L1₂-ordered Pd3Ag by r2SCAN+D3(BJ)-ATM (remark: doubtful) => average band velocity magnitude at E_F 3.132 10⁵ m/s
ordered Rb0.8K0.2H (No. 166) by optB88-vdW => volume 25 A^3/atom
magnesium orthotitanate (Mg2TiO4) (No. 12), in the unit cell of Mg2HfO4 by RS-DDH => calculated lowest direct band-gap energy E_dir 4.828 eV
YIr2Zn (No. 160) by PBEsol => elastic constant C13 72.48 GPa, elastic constant C33 113.5 GPa, elastic constant C44 42.45 GPa, Poisson's ratio ν_H in the Hill approximation 0.330, longitudinal sound speed in the polycrystalline material 3.994 km s⁻¹, shear sound speed (polycrystalline) 2.013 km s⁻¹
L12 FePd3 (Pm-3m), at 10 GPa by MEAM (force field) (remark: without LO-TO splitting) => highest-frequency Γ mode without LO–TO splitting 226 cm⁻¹
B2AsP (No. 26) by PBEsol => volume 13 A^3/atom
BaSr3Hg4In4 (No. 6) by r2SCAN+SOC => formation enthalpy -0.6 eV atom⁻¹
CaMg2Se3 (No. 71) by HSE06 => formation enthalpy -1.6 eV atom⁻¹
RaCd2Sb2 (P-3m1), at 4 GPa by PBEsol (remark: without LO-TO splitting) => highest-frequency Γ mode without LO–TO splitting 157 cm⁻¹
Pb3STe2 (No. 164) by r2SCAN => ρ 7.879 g cm⁻³, average distance from each atom to its closest neighbor 3.140 Å, cell length a 4.488 Å, cell parameter along the c axis 10.98 Å, Pb-site bond distance averaged over the first neighbor shell 3.180 Å
VWCN (No. 6) by LDA => calculated band gap 0.0 eV
PtFe3 (No. 166) by r2SCAN => density of states within about 0.2 eV of the Fermi energy 0.709 states/eV per atom, average band velocity magnitude at E_F 3.828 10⁵ m/s, spin polarization P close to the Fermi level -57.69 %, maximum local spin moment 3.076 μB; vs measured: PtFe3 (Cu3Au type, Pm-3m): ordered moment = 2.7 μB (for Fe, 4.2 K, atomically ordered)
ZrTaTi2Ge2 (No. 99) by PET-OMat-S (machine-learned potential) (remark: without LO-TO splitting) => highest-frequency Γ mode without LO–TO splitting 336 cm⁻¹
NaSr4B3N6 (Im-3m) by r2SCAN => formation enthalpy -1.3 eV atom⁻¹
GdSF (P4/nmm) by r2SCAN => magnetic moment per atom 2.3 μ_B/atom
PdPtH6 (No. 148) by PBEsol => density of states within about 0.2 eV of the Fermi energy 0.134 states/eV per atom